Relaxed structures from a DFT study of these cases:
- C on O's site with added H near the interface of amorphous SiO2 on amorphous InGaZnO4 (model 2)
- C on O's site near the interface of amorphous SiO2 on amorphous InGaZnO4 (model 2)

They can include metastable forms and reference structures, such as a clean host or a free molecule. Learned potentials proposed many of the starting structures, and made any amorphous part.

A periodic cell (CGa20In20O149Si35Zn20, charge -1, net moment 1 μB), relaxed in r2SCAN:
245
Lattice="11 0 0 0 11 0 0 0 26.7144" pbc="T T T"
In 0.055 8.996 0.044
O 7.04 1.456 0.084
In 8.423 5.882 0.089
Zn 9.054 1.107 0.211
O 3.513 9.029 0.152
O 7.327 3.994 0.384
Zn 10.67 3.512 0.56
O 6.724 7.022 0.757
O 6.848 9.609 0.939
O 9.785 10.478 0.949
Ga 2.586 10.517 1.12
O 9.77 7.683 1.2
Zn 6.049 0.401 1.341
Zn 2.703 7.541 1.265
O 9.604 2.362 1.746
Zn 2.223 2.601 1.687
O 3.994 6.201 1.724
O 1.454 9.172 1.812
O 4.263 10.98 1.836
O 0.922 4.157 1.977
O 1.618 0.847 2.129
O 9.04 5.279 2.082
In 8.551 9.122 2.216
Zn 10.751 6.425 2.3
Zn 10.585 0.678 2.421
In 7.882 3.41 2.469
In 5.752 6.68 2.618
O 1.507 6.828 2.927
C 6.51 1.933 3.137
O 3.256 3.257 3.115
In 2.855 5.258 3.253
O 7.533 7.616 3.458
Ga 4.565 10.23 3.525
O 9.039 10.687 3.501
Ga 1.617 8.576 3.642
O 6.751 5.104 3.685
O 3.518 8.722 3.727
In 0.062 3.581 3.785
Ga 8.51 5.927 3.842
O 6.367 10.072 3.809
Zn 4.78 2.387 3.893
Ga 7.463 0.611 4.176
Zn 1.909 0.823 4.233
O 0.151 1.613 4.259
O 9.153 4.045 4.406
O 4.427 6.263 4.448
O 10.103 6.686 4.383
O 3.804 0.576 4.523
O 0.901 9.992 4.628
O 1.505 4.635 5.114
Zn 6.882 8.637 5.141
Zn 10.079 0.061 5.168
Ga 5.721 5.117 5.328
O 4.537 3.636 5.537
Ga 3.698 7.715 5.483
O 8.549 1.261 5.59
O 1.768 7.759 5.557
O 4.995 9.008 6.005
Ga 2.763 3.589 6.118
In 0.242 6.296 6.102
O 8.312 9.523 6.115
O 6.623 6.725 6.16
O 2.355 1.779 6.334
O 6.074 0.968 6.426
In 8.974 3.18 6.362
O 7.01 4.207 6.437
In 4.224 0.101 6.55
Ga 1.069 9.455 6.47
O 10.959 10.946 6.948
O 9.525 5.291 7.116
O 3.938 6.673 7.067
Zn 7.753 0.321 7.225
Zn 6.119 2.68 7.317
Ga 7.711 5.772 7.34
O 2.649 9.861 7.299
Ga 0.854 1.47 7.42
O 10.832 2.989 7.379
Zn 5.535 7.746 7.509
O 10.858 8.296 7.468
Ga 9.043 8.815 7.597
O 2.81 4.081 7.89
O 8.047 2.247 8.118
O 1.041 6.066 8.2
Ga 2.941 5.905 8.371
O 8.194 7.382 8.382
Zn 10.892 4.506 8.586
O 4.315 0.612 8.665
O 8.346 10.11 8.79
Zn 3.289 2.47 8.879
O 1.586 1.438 9.114
O 5.384 3.05 9.057
O 7.156 5.238 9.097
O 5.387 8.709 9.097
Ga 0.638 7.789 9.235
In 3.507 9.688 9.199
O 2.541 7.732 9.585
Ga 8.569 2.694 9.793
O 4.115 5.723 9.844
Ga 8.684 6.17 9.834
Ga 5.619 4.638 9.946
Zn 9.826 10.573 9.986
O 9.471 4.378 10.142
O 0.476 9.555 10.051
O 9.905 1.499 10.24
O 10.31 7.05 10.268
In 7.036 8.967 10.283
In 5.233 1.323 10.452
Ga 0.642 1.996 10.556
O 3.636 2.608 10.87
O 1.014 3.793 10.913
O 7.329 2.173 11.105
Ga 3.655 7.074 11.145
O 3.475 10.562 11.101
O 7.854 7.134 11.193
O 6.095 10.62 11.336
O 8.734 9.746 11.522
Ga 2.721 3.899 11.685
O 5.865 4.741 11.785
In 1.543 10.104 11.754
Zn 10.557 4.693 11.906
O 5.254 7.843 11.905
O 0.887 1.087 12.129
In 9.642 7.954 12.25
O 2.943 5.677 12.26
O 2.665 8.253 12.311
In 7.672 0.429 12.397
Zn 6.903 3.389 12.68
In 6.665 6.422 12.777
In 4.38 9.629 12.784
O 10.732 6.299 12.889
Zn 1.431 7.024 13.178
O 0.269 9.072 13.321
O 6.192 1.815 13.489
O 2.62 3.4 13.466
O 8.068 4.741 13.534
O 10.334 3.467 13.625
O 8.139 7.597 13.843
O 2.425 10.486 13.825
O 8.98 0.741 13.864
In 0.951 2.109 13.901
O 5.564 10.458 14.236
In 3.473 5.085 14.264
O 5.285 6.215 14.441
Si 1.117 9.853 14.499
Si 9.166 4.108 14.577
Si 5.611 0.982 14.762
O 0.159 0.069 15.03
O 2.156 6.488 15.09
Si 9.517 0 15.158
O 4.164 1.557 15.238
O 8.282 3.051 15.444
Si 8.151 8.125 15.368
O 8.941 9.518 15.359
O 4.011 8.231 15.62
Si 5.292 7.243 15.727
O 1.634 2.469 15.756
O 9.846 5.029 15.755
O 6.59 8.159 15.831
O 1.413 8.902 15.768
O 6.596 1.152 16.059
Si 3.166 2.427 16.138
Si 2.505 7.756 16.05
O 3.872 4.004 16.168
O 9.188 0.812 16.509
Si 7.976 1.874 16.5
O 8.865 7.255 16.511
O 5.091 6.238 16.984
Si 9.391 5.85 17.078
Si 4.643 4.757 17.44
O 2.54 7.494 17.631
O 3.19 1.97 17.678
O 5.908 3.898 17.871
O 8.222 5.087 17.9
O 7.967 2.439 18.014
O 10.55 6.174 18.163
O 0.767 0.799 18.403
Si 7.394 3.852 18.52
O 3.631 4.847 18.668
Si 2.036 1.788 18.788
Si 2.566 7.929 19.187
O 9.877 9.792 19.25
O 1.416 3.203 19.264
O 2.986 9.47 19.414
Si 10.869 0.067 19.556
Si 10.852 6.561 19.715
O 1.117 7.557 19.773
O 2.905 1.092 19.97
O 3.633 7.067 20.021
O 7.374 3.9 20.128
Si 3.802 5.477 20.16
O 9.947 1.159 20.341
O 9.682 7.442 20.433
O 0.141 5.165 20.506
Si 2.572 10.607 20.507
Si 9.297 9.011 20.602
O 0.975 10.516 20.618
Si 1.273 4.006 20.665
O 5.274 5.292 20.721
O 2.668 4.754 21.046
O 7.708 9.082 20.967
Si 6.496 4.476 21.368
Si 9.408 0.617 21.783
O 0.998 2.877 21.784
O 9.839 10.006 21.821
O 7.783 0.574 21.861
O 3.224 10.443 21.943
O 5.836 3.265 22.203
Si 7.263 10.051 22.229
O 7.355 5.481 22.26
O 5.678 9.877 22.346
O 10.057 1.53 22.938
Si 4.404 10.605 23.015
Si 0.477 2.284 23.189
O 4.858 1.115 23.331
O 8.774 7.481 23.337
O 9.657 5.087 23.385
Si 8.273 5.941 23.514
Si 5.303 2.637 23.577
O 7.9 9.825 23.709
O 1.423 1.245 24.016
O 3.958 3.368 24.168
O 0.46 3.51 24.216
O 1.005 6.017 24.27
Si 8.887 8.719 24.385
O 3.861 9.928 24.362
Si 10.803 4.944 24.491
O 6.483 2.821 24.676
O 3.284 7.351 24.801
O 10.359 9.144 24.815
O 7.579 5.716 24.918
Si 2.119 6.38 25.39
Si 4.019 8.688 25.383
O 5.614 8.435 25.462
Si 1.246 1.265 25.649
Si 3.509 3.527 25.715
O 8.165 8.285 25.796
O 2.813 4.969 25.915
O 10.25 4.959 26.03
O 10.811 1.814 26.147
O 2.404 2.385 26.252
Si 6.438 2.917 26.303
O 1.596 10.815 26.252
O 4.825 3.18 26.633
O 1.36 7.144 26.591
Si 6.752 8.388 26.581

A periodic cell (CGa20In20O149Si35Zn20, charge +4), relaxed in r2SCAN:
245
Lattice="11 0 0 0 11 0 0 0 26.7144" pbc="T T T"
In 0.094 9.155 0.045
Zn 9.201 1.312 0.122
O 3.59 9.084 0.183
O 7.476 4.011 0.265
O 7.084 1.594 0.362
Zn 10.997 3.709 0.477
Zn 5.952 0.161 0.837
O 6.745 6.919 0.775
O 6.929 9.534 0.876
O 9.88 10.767 1.032
Ga 2.7 10.562 1.1
Zn 2.655 7.615 1.201
O 9.747 8.054 1.347
Zn 2.57 2.622 1.572
O 3.823 6.181 1.67
O 4.39 0.051 1.826
O 9.82 2.588 1.752
O 1.462 9.339 1.819
O 1.278 4.076 2.044
O 9.102 5.442 2.026
Zn 10.939 0.866 2.227
O 1.921 0.973 2.189
In 8.094 3.54 2.216
In 8.589 9.515 2.211
Zn 10.664 6.752 2.33
In 5.63 6.397 2.478
O 3.987 3.508 2.689
O 6.09 4.138 2.8
O 1.456 6.974 2.857
C 5.17 3.256 3.097
In 2.694 5.355 3.244
Ga 4.616 10.207 3.482
In 10.968 3.648 3.642
Ga 1.615 8.69 3.627
O 7.192 6.953 3.719
O 3.519 8.732 3.693
O 8.829 10.834 3.715
Ga 8.658 5.901 3.921
O 6.375 9.943 3.878
O 0.209 1.69 4.065
O 8.931 4.007 4.224
Zn 1.981 0.877 4.333
O 4.384 6.167 4.406
O 10.177 6.753 4.353
O 3.87 0.501 4.584
Zn 5.111 2.101 4.701
O 0.911 10.084 4.663
Zn 10.225 0.298 5.009
O 1.427 4.627 4.975
Zn 6.67 8.275 5.134
Ga 7.492 10.972 5.112
Ga 3.623 7.679 5.411
O 1.744 7.79 5.531
O 4.213 3.638 5.648
O 8.691 1.272 5.868
Ga 5.174 5.214 5.916
O 6.06 1.032 6.039
O 4.885 8.895 6.072
O 8.014 9.38 6.054
O 2.184 1.766 6.218
Ga 2.454 3.595 6.221
In 0.156 6.389 6.177
In 8.952 3.302 6.38
O 6.771 4.165 6.39
O 6.379 6.679 6.37
Ga 0.986 9.492 6.496
In 4.276 10.907 6.609
O 9.315 5.354 6.684
O 3.885 6.394 6.939
O 10.837 0.027 6.954
O 2.55 9.898 7.341
Zn 6.284 2.505 7.44
O 10.865 3.08 7.368
Ga 7.614 5.725 7.358
O 10.75 8.324 7.373
Ga 0.829 1.491 7.468
Ga 8.89 8.79 7.57
Zn 5.373 7.711 7.674
Zn 8.934 0.656 7.78
O 2.559 4.072 8.006
O 8.121 2.396 8.199
O 0.927 6.074 8.164
O 8.173 7.302 8.343
Ga 2.859 5.946 8.433
O 4.403 0.582 8.586
O 8.501 10.096 8.795
Zn 3.348 2.473 8.886
Zn 0.29 4.319 8.87
O 5.357 3.015 9.023
O 1.663 1.404 9.083
O 7.216 5.12 9.098
Ga 0.592 7.822 9.239
O 5.277 8.742 9.171
In 3.374 9.737 9.273
O 2.505 7.658 9.459
O 4.209 5.775 9.756
Ga 8.705 6.141 9.851
O 9.959 1.431 9.988
Ga 8.608 2.741 9.95
Ga 5.646 4.592 9.96
O 0.564 9.593 10.006
O 9.534 4.383 10.186
O 10.254 7.139 10.248
Zn 9.805 10.435 10.235
In 5.226 1.295 10.518
Ga 0.673 1.889 10.541
In 6.861 8.829 10.511
O 1.021 3.743 10.774
O 3.644 2.599 10.851
O 7.346 2.107 11.14
O 3.45 10.61 11.132
Ga 3.732 7.016 11.168
O 7.827 7.028 11.211
O 6.04 10.595 11.363
O 8.634 9.657 11.603
Ga 2.707 3.862 11.691
O 5.87 4.679 11.771
In 1.53 10.069 11.812
O 5.311 7.841 11.921
Zn 10.562 4.606 11.975
O 0.816 1.044 12.13
O 2.998 5.624 12.229
O 2.698 8.216 12.222
In 9.613 7.875 12.328
In 7.516 0.317 12.595
Zn 6.918 3.344 12.721
In 6.677 6.318 12.849
O 10.802 6.261 12.816
In 4.328 9.597 12.871
Zn 1.475 7.003 13.199
O 0.291 9.002 13.315
O 2.505 3.374 13.435
O 6.099 1.83 13.502
O 8.092 4.705 13.497
O 10.332 3.443 13.618
O 9.021 0.755 13.811
O 2.423 10.406 13.832
O 8.138 7.517 13.857
In 0.89 2.05 13.954
O 5.656 10.468 14.184
In 3.42 4.995 14.322
O 5.236 6.152 14.416
Si 1.103 9.793 14.53
Si 9.168 4.095 14.59
Si 5.58 0.981 14.804
O 0.146 0.028 14.998
O 2.144 6.465 15.073
Si 9.495 10.99 15.131
O 8.864 9.526 15.243
O 4.105 1.456 15.264
O 8.281 3.022 15.414
Si 8.135 8.103 15.373
O 3.996 8.199 15.562
O 9.837 5.05 15.726
Si 5.262 7.185 15.712
O 1.614 2.422 15.774
O 6.57 8.088 15.802
O 1.391 8.853 15.79
O 6.588 1.162 16.063
Si 2.504 7.721 16.068
Si 3.135 2.345 16.197
O 3.848 3.919 16.183
O 9.177 0.788 16.482
Si 7.982 1.869 16.507
O 8.921 7.303 16.505
O 5.032 6.181 16.952
Si 9.388 5.869 17.068
Si 4.624 4.7 17.452
O 2.573 7.478 17.639
O 3.159 1.881 17.723
O 8.167 5.116 17.806
O 5.904 3.854 17.854
O 8.009 2.456 18
O 10.524 6.152 18.176
O 0.722 0.768 18.462
Si 7.402 3.867 18.477
O 3.624 4.797 18.684
Si 2.004 1.741 18.844
Si 2.571 7.902 19.208
O 1.403 3.18 19.264
O 9.816 9.788 19.32
O 2.978 9.442 19.462
Si 10.833 0.04 19.619
Si 10.837 6.549 19.726
O 1.111 7.531 19.763
O 2.852 1.056 20.049
O 3.636 7.028 20.031
O 7.422 3.949 20.079
Si 3.788 5.44 20.173
O 9.937 1.129 20.447
O 0.117 5.151 20.516
O 9.679 7.421 20.476
Si 1.254 4.002 20.647
Si 2.527 10.557 20.558
Si 9.277 8.981 20.662
O 0.932 10.45 20.668
O 5.248 5.223 20.758
O 7.688 9.044 21.043
O 2.646 4.732 21.061
Si 6.569 4.53 21.318
O 0.963 2.877 21.778
Si 9.417 0.577 21.883
O 9.807 9.954 21.927
O 7.795 0.547 22.02
O 3.145 10.38 22.024
O 7.431 5.625 22.115
O 6.091 3.316 22.274
Si 7.235 10.022 22.276
O 5.644 9.915 22.36
O 10.094 1.488 23.048
Si 4.377 10.66 22.994
O 4.767 1.209 23.21
Si 0.497 2.294 23.179
O 9.666 5.005 23.341
Si 8.325 5.938 23.407
O 8.983 7.436 23.405
Si 5.384 2.647 23.52
O 7.781 9.691 23.795
O 1.501 1.295 24.019
O 4.119 3.511 24.134
O 0.53 3.531 24.232
O 1.001 6.096 24.2
Si 10.851 4.97 24.401
Si 8.908 8.707 24.393
O 3.981 10.078 24.464
O 6.507 2.583 24.726
O 7.546 5.65 24.774
O 3.255 7.486 24.776
O 10.271 9.353 24.916
Si 2.094 6.492 25.318
Si 4.063 8.76 25.372
O 5.634 8.381 25.497
Si 1.386 1.364 25.625
Si 3.605 3.69 25.636
O 8.228 8.094 25.812
O 2.81 5.077 25.852
O 10.33 5.046 25.986
O 10.994 1.951 26.246
O 2.57 2.473 26.219
Si 6.466 2.951 26.282
O 1.669 10.922 26.294
O 1.317 7.257 26.534
O 4.906 3.381 26.629
In 8.459 5.903 26.594
Si 6.798 8.258 26.566

A periodic cell (CGa20In20O149Si35Zn20, charge +2), relaxed in r2SCAN:
245
Lattice="11 0 0 0 11 0 0 0 26.7144" pbc="T T T"
Zn 9.186 1.758 0.146
In 0.01 9.323 0.089
O 3.764 9.295 0.082
O 6.394 1.111 0.154
Zn 5.458 10.568 0.506
O 6.698 6.563 0.63
Zn 10.897 3.929 0.7
O 9.728 0.046 0.931
O 6.709 9.149 1.011
Zn 2.657 7.831 1.184
Ga 2.647 10.76 1.184
Zn 2.494 2.813 1.61
O 9.848 8.403 1.594
O 3.786 6.431 1.71
O 9.174 5.426 1.846
O 1.513 9.442 1.787
O 4.294 0.036 1.95
O 9.839 2.733 1.957
O 1.244 4.261 2.128
In 8.418 9.773 2.083
O 1.847 1.145 2.231
Zn 10.895 1.078 2.193
Zn 10.56 6.797 2.242
In 5.63 6.401 2.45
O 3.846 3.721 2.699
O 5.979 4.272 2.819
O 1.342 7.109 2.873
In 7.917 2.21 2.975
C 5.056 3.454 3.108
In 2.636 5.531 3.254
Ga 4.605 10.213 3.549
Ga 8.542 5.593 3.627
Ga 1.563 8.788 3.605
In 10.879 3.836 3.715
O 7.234 6.863 3.669
O 8.835 10.903 3.735
O 3.448 8.786 3.781
O 6.376 9.901 3.915
O 0.229 1.855 4.21
O 10.234 6.092 4.242
Zn 1.969 0.999 4.338
O 8.799 3.847 4.331
O 4.361 6.236 4.445
O 3.847 0.565 4.587
Zn 5.144 2.143 4.583
O 0.891 10.145 4.684
Zn 10.245 0.386 5.018
Ga 7.461 0 5.133
O 1.508 4.69 5.089
Zn 6.749 8.242 5.051
Ga 3.585 7.739 5.446
O 1.682 7.81 5.591
O 4.302 3.645 5.772
O 8.681 1.279 5.915
Ga 5.19 5.276 5.911
O 6.026 1.077 6.029
In 0.173 6.313 6.143
O 4.844 8.974 6.097
O 8.016 9.391 6.057
O 2.263 1.779 6.318
Ga 2.526 3.621 6.251
In 8.958 3.344 6.432
O 6.416 6.75 6.352
O 6.793 4.253 6.455
Ga 0.956 9.492 6.501
In 4.202 0.006 6.595
O 10.832 0.037 6.995
O 9.386 5.37 6.962
O 3.917 6.448 6.977
Zn 6.25 2.563 7.389
O 10.853 3.052 7.441
Ga 7.614 5.778 7.383
O 10.711 8.322 7.391
O 2.509 9.934 7.364
Ga 0.848 1.488 7.491
Zn 5.41 7.814 7.627
Ga 8.873 8.812 7.578
Zn 8.913 0.669 7.78
O 2.558 4.087 8.057
O 8.091 2.406 8.225
O 0.963 6.108 8.178
Ga 2.885 5.96 8.438
O 8.092 7.385 8.424
O 4.401 0.588 8.602
Zn 0.297 4.354 8.848
O 8.474 10.117 8.823
Zn 3.345 2.48 8.901
O 5.373 3.017 9.037
O 1.665 1.395 9.125
O 7.218 5.15 9.134
Ga 0.596 7.811 9.214
O 5.271 8.722 9.207
In 3.389 9.739 9.252
O 2.527 7.673 9.496
O 4.209 5.759 9.784
Ga 8.716 6.144 9.853
O 9.947 1.442 10.048
Ga 8.606 2.758 9.951
Ga 5.653 4.594 9.97
O 0.562 9.576 10.017
O 9.528 4.386 10.231
Zn 9.829 10.448 10.215
O 10.273 7.123 10.252
In 6.924 8.837 10.445
In 5.248 1.292 10.486
Ga 0.665 1.911 10.554
O 1.027 3.758 10.796
O 3.668 2.596 10.872
Ga 3.747 7.041 11.143
O 3.47 10.612 11.123
O 7.354 2.114 11.158
O 7.862 7.042 11.232
O 6.068 10.59 11.355
O 8.666 9.665 11.602
Ga 2.721 3.873 11.676
O 5.872 4.683 11.794
In 1.553 10.076 11.796
O 5.332 7.837 11.921
Zn 10.562 4.614 11.978
O 0.832 1.048 12.138
O 3.007 5.638 12.225
O 2.723 8.228 12.232
In 9.639 7.88 12.317
In 7.562 0.333 12.554
Zn 6.916 3.346 12.727
In 6.697 6.334 12.837
O 10.81 6.26 12.841
In 4.373 9.608 12.824
Zn 1.502 6.985 13.149
O 0.306 9.017 13.305
O 2.537 3.376 13.43
O 6.144 1.813 13.524
O 8.1 4.698 13.519
O 10.348 3.434 13.632
O 9.033 0.73 13.829
O 2.446 10.419 13.826
In 0.925 2.052 13.946
O 8.17 7.512 13.872
O 5.659 10.445 14.198
In 3.472 4.995 14.285
O 5.277 6.148 14.427
Si 1.131 9.793 14.514
Si 9.179 4.077 14.597
Si 5.61 0.956 14.808
O 0.174 0.02 15.012
O 2.173 6.448 15.027
Si 9.527 10.973 15.142
O 4.14 1.453 15.27
O 8.911 9.505 15.284
O 8.293 3.002 15.423
Si 8.168 8.089 15.385
O 4.025 8.177 15.585
O 9.849 5.021 15.746
Si 5.299 7.177 15.723
O 1.644 2.415 15.773
O 6.602 8.087 15.821
O 1.423 8.839 15.767
Si 2.521 7.69 16.028
O 6.612 1.126 16.077
Si 3.166 2.345 16.189
O 3.878 3.92 16.166
O 9.208 0.775 16.492
Si 8.002 1.844 16.51
O 8.939 7.276 16.524
O 5.093 6.164 16.963
Si 9.391 5.837 17.082
Si 4.651 4.688 17.441
O 2.551 7.378 17.588
O 3.194 1.889 17.72
O 8.157 5.091 17.807
O 5.909 3.814 17.861
O 8.025 2.43 18.005
O 10.518 6.098 18.205
O 0.752 0.772 18.437
Si 7.408 3.836 18.485
O 3.636 4.799 18.659
Si 2.041 1.725 18.842
Si 2.571 7.87 19.132
O 1.461 3.165 19.284
O 2.975 9.422 19.297
O 9.825 9.786 19.303
Si 10.863 0.025 19.586
Si 10.861 6.523 19.74
O 1.125 7.518 19.725
O 2.885 0.995 20.026
O 3.645 7.044 19.986
O 7.439 3.912 20.085
Si 3.832 5.46 20.137
O 10.021 1.126 20.445
O 0.186 5.139 20.539
O 9.72 7.415 20.488
Si 2.556 10.475 20.468
O 0.965 10.378 20.591
Si 1.329 3.991 20.669
O 5.324 5.305 20.651
Si 9.326 8.981 20.669
O 7.745 9.058 21.049
O 2.724 4.735 21.054
Si 6.56 4.523 21.299
O 1.069 2.86 21.792
Si 9.515 0.575 21.892
O 9.886 9.949 21.916
O 3.18 10.151 21.902
O 7.898 0.564 22.021
O 7.436 5.575 22.127
O 5.938 3.332 22.18
O 5.714 10.043 22.244
Si 7.305 10.054 22.28
Si 4.369 10.653 22.85
O 4.457 1.257 22.888
O 10.195 1.488 23.043
Si 0.576 2.325 23.212
Si 5.187 2.599 23.378
O 9.661 5.014 23.369
Si 8.299 5.907 23.444
O 8.907 7.419 23.438
O 7.792 9.681 23.795
O 1.556 1.371 24.108
O 4.013 3.524 24.069
O 0.566 3.594 24.203
O 0.986 6.141 24.25
O 4.128 10.076 24.345
Si 10.846 5.001 24.438
O 6.285 2.276 24.519
Si 8.881 8.675 24.459
O 3.206 7.581 24.736
O 7.467 5.573 24.767
O 10.274 9.319 24.912
Si 2.092 6.568 25.346
Si 4.139 8.776 25.289
O 5.657 8.219 25.452
Si 3.692 3.793 25.621
Si 1.442 1.535 25.716
O 2.892 5.184 25.843
O 8.252 8.085 25.876
O 10.289 5.058 25.984
Si 6.359 2.513 26.115
O 1.678 0.058 26.347
O 2.687 2.581 26.276
O 0.111 2.176 26.375
O 5.081 3.541 26.47
O 7.811 3.165 26.562
In 8.243 5.266 26.624
O 1.341 7.363 26.553
Si 6.804 7.984 26.555

A periodic cell (CGa20In20O149Si35Zn20, charge +2), relaxed in r2SCAN:
245
Lattice="11 0 0 0 11 0 0 0 26.7144" pbc="T T T"
In 8.38 5.768 -0.003
In 0.01 9.056 0.095
Zn 9.05 1.194 0.228
O 6.968 1.446 0.246
O 3.557 9.07 0.178
O 7.309 3.934 0.436
Zn 10.765 3.551 0.552
O 6.698 6.868 0.736
Zn 5.836 0.071 0.845
O 6.82 9.452 0.893
Ga 2.565 10.534 1.126
O 9.745 10.596 1.067
Zn 2.663 7.577 1.239
O 9.753 7.891 1.36
Zn 2.313 2.56 1.672
O 3.937 6.235 1.695
O 4.243 0.079 1.815
O 9.633 2.449 1.778
O 1.454 9.202 1.83
O 1.028 4.103 1.998
O 9.051 5.363 2.064
O 1.639 0.858 2.219
In 8.459 9.246 2.309
Zn 10.681 6.579 2.367
Zn 10.558 0.744 2.489
In 7.934 3.473 2.474
In 5.709 6.655 2.584
O 1.474 6.863 2.926
O 3.422 3.293 3.001
In 2.801 5.259 3.189
C 6.579 2.142 3.508
O 7.447 7.659 3.458
Ga 4.573 10.276 3.48
O 8.977 10.838 3.594
O 6.745 5.104 3.667
Ga 1.621 8.606 3.652
O 3.53 8.776 3.719
In 0.038 3.606 3.756
Ga 8.476 5.984 3.839
O 6.389 10.219 3.753
Zn 4.731 2.416 4.037
O 0.124 1.624 4.238
Zn 1.911 0.868 4.348
O 9.143 4.068 4.399
O 4.407 6.252 4.41
O 10.052 6.74 4.418
O 3.857 0.611 4.549
Ga 7.367 0.659 4.565
O 0.894 10.026 4.646
O 1.498 4.662 5.06
Zn 6.898 8.642 5.133
Zn 10.083 -0.001 5.206
Ga 5.706 5.147 5.328
Ga 3.711 7.71 5.45
O 1.783 7.782 5.539
O 4.512 3.652 5.588
O 8.702 1.298 5.768
O 5.058 8.996 5.947
O 8.373 9.534 6.047
Ga 2.707 3.649 6.126
In 0.214 6.33 6.132
O 6.623 6.723 6.132
O 2.263 1.837 6.209
O 6.238 0.923 6.318
In 9.049 3.282 6.423
O 7.015 4.201 6.388
In 4.37 0.005 6.548
Ga 1.107 9.456 6.487
O 10.998 10.961 6.947
O 3.963 6.67 7.024
O 9.52 5.321 7.1
Zn 6.157 2.692 7.296
Ga 7.715 5.789 7.32
O 2.713 9.87 7.263
Zn 7.903 0.423 7.416
Ga 0.859 1.504 7.419
O 10.869 8.312 7.446
O 10.87 3.041 7.463
Zn 5.552 7.727 7.511
Ga 9.042 8.819 7.579
O 2.787 4.107 7.894
O 8.01 2.319 8.158
O 1.054 6.085 8.183
Ga 2.956 5.964 8.365
O 8.178 7.395 8.354
O 4.407 0.636 8.592
Zn 3.357 2.5 8.849
Zn 0.076 4.475 8.776
O 8.38 10.109 8.782
O 5.368 3.068 9.004
O 5.409 8.782 9.026
O 1.686 1.443 9.063
O 7.174 5.227 9.055
Ga 0.652 7.814 9.236
In 3.513 9.715 9.199
O 2.562 7.74 9.539
O 4.155 5.753 9.804
Ga 8.697 6.16 9.817
Ga 8.592 2.698 9.854
Ga 5.644 4.655 9.931
O 0.501 9.58 10.026
O 9.967 1.497 10.111
Zn 9.811 10.555 10.062
O 9.471 4.38 10.176
O 10.307 7.071 10.228
In 6.99 8.914 10.335
In 5.25 1.318 10.473
Ga 0.693 1.977 10.502
O 3.672 2.652 10.82
O 1.024 3.817 10.769
O 7.33 2.127 11.104
Ga 3.693 7.072 11.137
O 3.484 10.608 11.072
O 7.865 7.1 11.18
O 6.074 10.602 11.319
O 8.7 9.724 11.528
Ga 2.712 3.931 11.639
O 5.899 4.725 11.749
In 1.554 10.11 11.748
O 5.303 7.864 11.846
Zn 10.544 4.632 11.934
O 0.902 1.102 12.082
O 2.974 5.682 12.235
In 9.639 7.945 12.258
O 2.705 8.265 12.266
In 7.577 0.361 12.498
Zn 6.927 3.377 12.682
O 10.802 6.299 12.787
In 6.684 6.392 12.785
In 4.378 9.628 12.788
Zn 1.474 7.045 13.191
O 0.302 9.042 13.292
O 2.576 3.396 13.392
O 6.141 1.843 13.476
O 8.097 4.729 13.499
O 10.349 3.468 13.606
O 9.007 0.743 13.819
O 8.171 7.557 13.826
O 2.433 10.478 13.791
In 0.942 2.08 13.893
O 5.638 10.479 14.168
In 3.453 5.039 14.275
O 5.263 6.196 14.392
Si 1.13 9.841 14.485
Si 9.174 4.1 14.575
Si 5.6 0.993 14.764
O 0.165 0.064 14.982
O 2.16 6.49 15.061
Si 9.518 10.993 15.127
O 4.134 1.5 15.239
O 8.938 9.51 15.286
O 8.292 3.027 15.408
Si 8.163 8.107 15.352
O 4.018 8.221 15.581
O 1.637 2.482 15.722
O 9.841 5.035 15.736
Si 5.29 7.216 15.694
O 1.427 8.897 15.748
O 6.593 8.127 15.774
O 6.597 1.16 16.04
Si 2.518 7.751 16.047
Si 3.155 2.389 16.154
O 3.874 3.959 16.154
O 9.188 0.794 16.477
Si 7.986 1.867 16.49
O 8.886 7.263 16.501
O 5.078 6.204 16.938
Si 9.386 5.847 17.077
Si 4.643 4.729 17.43
O 2.554 7.495 17.62
O 3.149 1.92 17.682
O 5.907 3.87 17.855
O 8.198 5.085 17.866
O 7.989 2.437 17.994
O 10.535 6.153 18.169
O 0.729 0.772 18.43
Si 7.395 3.841 18.505
O 3.623 4.824 18.649
Si 2.006 1.752 18.81
Si 2.565 7.908 19.19
O 1.397 3.177 19.265
O 9.839 9.771 19.289
O 2.974 9.448 19.44
Si 10.838 0.041 19.588
Si 10.843 6.54 19.723
O 1.114 7.528 19.761
O 2.876 1.062 19.995
O 3.635 7.037 20.01
O 7.375 3.876 20.112
Si 3.791 5.446 20.147
O 9.92 1.125 20.393
O 0.125 5.143 20.515
O 9.68 7.415 20.459
Si 2.543 10.576 20.532
Si 9.281 8.977 20.637
O 0.946 10.482 20.644
Si 1.259 3.988 20.66
O 5.257 5.239 20.715
O 2.657 4.728 21.037
O 7.692 9.037 21.013
Si 6.511 4.475 21.348
Si 9.4 0.578 21.836
O 0.987 2.863 21.793
O 9.816 9.962 21.879
O 7.778 0.531 21.962
O 3.173 10.414 21.986
O 7.385 5.529 22.178
O 5.916 3.294 22.276
Si 7.237 10.005 22.262
O 5.646 9.878 22.357
O 10.059 1.503 22.985
Si 4.38 10.617 23.013
Si 0.478 2.267 23.189
O 4.806 1.141 23.306
O 9.637 4.974 23.373
O 8.893 7.402 23.389
Si 8.286 5.886 23.462
Si 5.302 2.636 23.591
O 7.817 9.698 23.763
O 1.419 1.229 24.039
O 3.975 3.4 24.196
O 0.501 3.491 24.241
O 0.948 6.036 24.275
Si 8.883 8.66 24.404
O 3.906 9.972 24.418
Si 10.796 4.91 24.467
O 6.446 2.713 24.757
O 7.532 5.616 24.841
O 3.214 7.391 24.822
O 10.286 9.235 24.902
Si 2.054 6.407 25.393
Si 4.012 8.69 25.382
O 5.592 8.333 25.458
Si 1.229 1.283 25.654
Si 3.481 3.564 25.719
O 8.185 8.102 25.808
O 2.753 4.992 25.926
O 10.242 4.943 26.023
O 10.803 1.841 26.191
O 2.396 2.391 26.275
O 1.548 10.837 26.304
Si 6.366 2.885 26.361
Si 6.75 8.212 26.542
O 1.299 7.182 26.603
O 4.777 3.219 26.686
